We ran LAK + Boltzmann transport with a constant mean free path on tetragonal Mg2Ir5B2As in P4/mbm (relaxed using the r2SCAN functional) (remark: not checked against measurements) and found that its transverse orbital magnetoresistance Δρ/ρ (averaged over three axes, with field times mean free path at 100 T nm) is 4.3 %, its transverse orbital magnetoresistance Δρ/ρ (averaged over three axes, with field times mean free path at 1000 T nm) is 75 %, its longitudinal orbital magnetoresistance Δρ/ρ (averaged over three axes, with field times mean free path at 100 T nm) is 3.3 % and its longitudinal orbital magnetoresistance Δρ/ρ (averaged over three axes, with field times mean free path at 1000 T nm) is 44 %. When L12 Al3Sc in Pm-3m (r2SCAN structure) is calculated with HSE06 + Boltzmann transport with a constant mean free path (remark: not checked against measurements), the transverse orbital magnetoresistance Δρ/ρ (averaged over three axes, with field times mean free path at 100 T nm) is 0.44 %, the transverse orbital magnetoresistance Δρ/ρ (averaged over three axes, with field times mean free path at 1000 T nm) is 18 %, the longitudinal orbital magnetoresistance Δρ/ρ (averaged over three axes, with field times mean free path at 100 T nm) is 0.29 % and the longitudinal orbital magnetoresistance Δρ/ρ (averaged over three axes, with field times mean free path at 1000 T nm) is 11 %. We ran r²SCAN + SOC + Boltzmann transport with a constant mean free path on A15 Mo3Al in Pm-3n (relaxed using the r2SCAN functional) (remark: not checked against measurements) and found that its transverse orbital magnetoresistance Δρ/ρ (averaged over three axes, with field times mean free path at 100 T nm) is 1.5 %, its transverse orbital magnetoresistance Δρ/ρ (averaged over three axes, with field times mean free path at 1000 T nm) is 34 %, its longitudinal orbital magnetoresistance Δρ/ρ (averaged over three axes, with field times mean free path at 100 T nm) is 0.33 % and its longitudinal orbital magnetoresistance Δρ/ρ (averaged over three axes, with field times mean free path at 1000 T nm) is 3.2 %. We ran r²SCAN + SOC + Boltzmann transport with a constant mean free path on cubic Li2CdGe in Fm-3m (relaxed using the r2SCAN functional) (remark: not checked against measurements; the lattice has imaginary phonons at 295 K in one or more functionals) and found that its transverse orbital magnetoresistance Δρ/ρ (averaged over three axes, with field times mean free path at 100 T nm) is 1.2 %, its transverse orbital magnetoresistance Δρ/ρ (averaged over three axes, with field times mean free path at 1000 T nm) is 34 %, its longitudinal orbital magnetoresistance Δρ/ρ (averaged over three axes, with field times mean free path at 100 T nm) is 0.76 % and its longitudinal orbital magnetoresistance Δρ/ρ (averaged over three axes, with field times mean free path at 1000 T nm) is 13 %. We ran PBEsol + Boltzmann transport with a constant mean free path on tetragonal La3Ta2N6 in I4/mmm (relaxed using the r2SCAN functional) (remark: not checked against measurements) and found that its transverse orbital magnetoresistance Δρ/ρ (averaged over three axes, with field times mean free path at 100 T nm) is 1.4 %, its transverse orbital magnetoresistance Δρ/ρ (averaged over three axes, with field times mean free path at 1000 T nm) is 46 %, its longitudinal orbital magnetoresistance Δρ/ρ (averaged over three axes, with field times mean free path at 100 T nm) is 0.60 % and its longitudinal orbital magnetoresistance Δρ/ρ (averaged over three axes, with field times mean free path at 1000 T nm) is 7.5 %. When tetragonal BaNb4O6 in P4/mmm (relaxed using the r2SCAN functional) is calculated with PBEsol + Boltzmann transport with a constant mean free path (remark: not checked against measurements), the transverse orbital magnetoresistance Δρ/ρ (averaged over three axes, with field times mean free path at 100 T nm) is 1.4 %, the transverse orbital magnetoresistance Δρ/ρ (averaged over three axes, with field times mean free path at 1000 T nm) is 35 %, the longitudinal orbital magnetoresistance Δρ/ρ (averaged over three axes, with field times mean free path at 100 T nm) is 0.76 % and the longitudinal orbital magnetoresistance Δρ/ρ (averaged over three axes, with field times mean free path at 1000 T nm) is 9.6 %. We ran PBEsol + Boltzmann transport with a constant mean free path on Na3Cu4S4 in Pbam (r2SCAN structure, axes c < a < b) (remark: not checked against measurements) and found that its transverse orbital magnetoresistance Δρ/ρ (averaged over three axes, with field times mean free path at 100 T nm) is 1.4 %, its transverse orbital magnetoresistance Δρ/ρ (averaged over three axes, with field times mean free path at 1000 T nm) is 48 %, its longitudinal orbital magnetoresistance Δρ/ρ (averaged over three axes, with field times mean free path at 100 T nm) is 0.78 % and its longitudinal orbital magnetoresistance Δρ/ρ (averaged over three axes, with field times mean free path at 1000 T nm) is 19 %. We ran HSE06 + Boltzmann transport with a constant mean free path on monoclinic Cu5Sn2S7 in C2 (relaxed using the r2SCAN functional, b the shortest axis and a the longest) (remark: not checked against measurements) and found that its transverse orbital magnetoresistance Δρ/ρ (averaged over three axes, with field times mean free path at 100 T nm) is 1.4 %, its transverse orbital magnetoresistance Δρ/ρ (averaged over three axes, with field times mean free path at 1000 T nm) is 35 %, its longitudinal orbital magnetoresistance Δρ/ρ (averaged over three axes, with field times mean free path at 100 T nm) is 0.85 % and its longitudinal orbital magnetoresistance Δρ/ρ (averaged over three axes, with field times mean free path at 1000 T nm) is 20 %.